Calculated properties

zircon-type ZrSiO4, H interstitial, charge 0, spin 1/2, about C1 symmetry, nucleus: O with 1 Si at 1.61 Å and 2 Zr at 2.21 to 2.22 Å, 2.22 Å from the atom with the most spin; r²SCAN on HSE06 geometries (remark: this charge is never the stable one; the sign means little, as η is near 1); ¹⁷O quadrupolar coupling constant C_Q -2.49 MHz
rock-salt magnesium oxide, Mg-site Ga next to a missing Mg atom, charge +1, spin 1, about C2v symmetry, nucleus: O with 5 Mg at 2.14 to 2.23 Å, with the most spin, mean of 2 alike; r²SCAN on HSE06 geometries; ¹⁷O quadrupolar coupling constant C_Q -11.5 MHz; integrated spin magnetization in the atom's Voronoi volume 0.632 electrons
HfZrO4 (HZO) in #7, Hf-site Sr next to Hf-site Ta, polar orthorhombic phase, Hf and Zr in alternate (001) planes, charge -2, spin 1/2, about C1 symmetry, nucleus: O with 1 Ta at 2.04 Å, 1 Zr at 2.13 Å and 1 Hf at 2.14 Å, 2.04 Å from the atom with the most spin; r²SCAN on HSE06 geometries; ¹⁷O quadrupolar coupling constant C_Q 2.33 MHz; integrated spin magnetization in the atom's Voronoi volume 0.040 electrons
monoclinic gallium oxide, Ga-site Ca next to O-site Cl, charge +2, spin 1, on the Ga site with 4 O at a mean 1.84 Å and the O site with 3 Ga at a mean 1.91 Å, about C1 symmetry, nucleus: O with 3 Ga at 1.89 to 2.04 Å, 5.38 Å from the atom with the most spin; r²SCAN on HSE06 geometries; ¹⁷O quadrupolar coupling constant C_Q -5.34 MHz; integrated spin magnetization in the atom's Voronoi volume 0.518 electrons
B4 zinc oxide, Zn-site Rh, charge 0, spin 3/2, about C3v symmetry, nucleus: O with 4 Zn at 1.96 to 1.98 Å, 5.01 Å from the atom with the most spin, mean of 6 alike; PBEsol on HSE06 geometries (remark: the sign means little, as η is near 1); ¹⁷O quadrupolar coupling constant C_Q 0.13 MHz
monoclinic hafnium oxide in #14, O-site S next to Hf-site Zr, charge +1, spin 1/2, on the O site with 3 Hf at a mean 2.08 Å, about C1 symmetry, nucleus: O with 1 Zr at 2.06 Å and 2 Hf at 2.10 to 2.15 Å, 3.0 Å from the atom with the most spin; r²SCAN on HSE06 geometries (remark: this charge is never the stable one); ¹⁷O quadrupolar coupling constant C_Q 1.53 MHz; integrated spin magnetization in the atom's Voronoi volume 0.027 electrons
monoclinic zirconia in #14, O-site N next to Zr-site Nb, charge +1, spin 1/2, on the O site with 3 Zr at a mean 2.09 Å, about C1 symmetry, nucleus: O with 3 Zr at 2.03 to 2.18 Å, 2.81 Å from the atom with the most spin; r²SCAN on HSE06 geometries (remark: this charge is never the stable one); ¹⁷O quadrupolar coupling constant C_Q -0.80 MHz; integrated spin magnetization in the atom's Voronoi volume 0.033 electrons
tetragonal SrTiO3 in I4/mcm, Ru on Ti's site, charge 0, spin 1, about C1 symmetry, nucleus: O with 1 Ru at 1.90 Å, 1 Ti at 2.07 Å and 3 Sr at 2.65 to 2.77 Å, 1.9 Å from the atom with the most spin; r²SCAN on HSE06 geometries (remark: some of the distortion may be the host's own); ¹⁷O quadrupolar coupling constant C_Q -3.32 MHz; integrated spin magnetization in the atom's Voronoi volume 0.211 electrons
alpha-alumina in #167, Al-site Tc, charge -1, spin 1/2, about C3 symmetry, nucleus: O with 4 Al at 1.83 to 2.01 Å, 4.4 Å from the atom with the most spin, mean of 3 alike; r²SCAN on HSE06 geometries; ¹⁷O quadrupolar coupling constant C_Q 2.06 MHz; integrated spin magnetization in the atom's Voronoi volume 0.001 electrons
rutile tin dioxide, Sn-site Pd, charge +1, spin 1/2, about C2v symmetry, nucleus: O with 1 Pd at 1.95 Å and 2 Sn at 2.10 Å, 3.9 Å from the atom with the most spin; r²SCAN on HSE06 geometries (remark: the sign means little, as η is near 1); ¹⁷O quadrupolar coupling constant C_Q 5.48 MHz
sinoite (disilicon dinitride oxide), N-site C next to Si-site P, charge -1, spin 1/2, about C1 symmetry, nucleus: O with 2 Si at 1.60 to 1.62 Å, 3.87 Å from the atom with the most spin; r²SCAN on HSE06 geometries (remark: this charge is never the stable one); ¹⁷O quadrupolar coupling constant C_Q -4.97 MHz; integrated spin magnetization in the atom's Voronoi volume 0.007 electrons
alpha-quartz germanium dioxide in #152, Ge-site Y next to the H interstitial, charge +1, spin 1/2, about C1 symmetry, nucleus: O with 1 Ge at 1.79 Å and 1 Y at 3.03 Å, with the most spin; r²SCAN on HSE06 geometries (remark: a lower, rearranged state exists); ¹⁷O quadrupolar coupling constant C_Q -13.9 MHz; integrated spin magnetization in the atom's Voronoi volume 0.921 electrons
cubic yttrium oxide, Y-site Si next to the H interstitial, charge +1, spin 1/2, on the Y site with 6 O at a mean 2.28 Å, about C1 symmetry, nucleus: O with 1 Si at 1.67 Å and 3 Y at 2.34 to 2.63 Å, 1.67 Å from the atom with the most spin; r²SCAN on HSE06 geometries (remark: this charge is never the stable one); ¹⁷O quadrupolar coupling constant C_Q -3.01 MHz; integrated spin magnetization in the atom's Voronoi volume 0.075 electrons
anatase titanium dioxide in #141, Ti-site Y next to Ti-site Y, charge -1, spin 1/2, about C1 symmetry, nucleus: O with 3 Ti at 1.91 to 1.99 Å, 2.6 Å from the atom with the most spin; HSE (remark: the sign means little, as η is near 1); ¹⁷O quadrupolar coupling constant C_Q 1.17 MHz; asymmetry parameter η 1
HfSiO4 (hafnium silicate) in #141, Hf-site La next to Hf-site Ti, charge +1, spin 1, about C1 symmetry, nucleus: O with 1 Si at 1.66 Å and 2 Hf at 2.20 to 2.29 Å, 8.21 Å from the atom with the most spin; HSE (remark: the sign means little, as η is near 1); ¹⁷O quadrupolar coupling constant C_Q 4.31 MHz; asymmetry parameter η 0.94
InGaZnO4 (IGZO) in #10, Ga-site Tc, Ga and Zn ordered in rows, charge +1, spin 3/2, about Cs symmetry, nucleus: O with 1 Tc at 1.89 Å and 2 Zn at 2.02 Å, 1.89 Å from the atom with the most spin; r²SCAN on HSE06 geometries; ¹⁷O quadrupolar coupling constant C_Q -5.19 MHz; integrated spin magnetization in the atom's Voronoi volume 0.147 electrons
α-quartz silica in #154, Si-site Zr next to the K interstitial, charge 0, spin 1/2, about C1 symmetry, nucleus: O with 2 Si at 1.62 Å, 3.31 Å from the atom with the most spin; r²SCAN on HSE06 geometries (remark: this charge is never the stable one); ¹⁷O quadrupolar coupling constant C_Q -5.11 MHz; integrated spin magnetization in the atom's Voronoi volume 0.017 electrons